Computed values

Formula	Case	Functional	Remark	Result
clean (0001) surface of ruthenium	O atom (in C4O4W; bonded to C, and to Ru of the surface; one of 2 alike) of the adsorbed product of the step W(CO)5* → W(CO)4* + CO* (earlier: W(CO)6 dissociates at its bond to CO), areal coverage of 0.99 per square nanometer	r2SCAN+rVV10	the product may have lower forms	bond distance R(O–C) 1.23 Å; O–Ru bond length to the surface 2.20 Å; vertical position with respect to the top non-H surface atom prior to adsorption 2.2 Å
α-cristobalite SiO2(101) with 4.9 single silanols per nm²	O atom (in C6H15HfO3; bonded to C and Hf; one of 2 alike) of the adsorbed product of the step O-Hf(OiPr)3* + H2O → O-Hf(OH)(OiPr)2* + iPrOH (earlier: Hf(OiPr)4 monomer binds at O-H and loses OiPr as iPrOH), coverage 0.61 per nm²	r2SCAN+rVV10	the product may have lower forms	bond distance R(O–C) 1.42 Å; bond distance R(O–Hf) 1.91 Å; vertical position with respect to the top non-H surface atom prior to adsorption 2.5 Å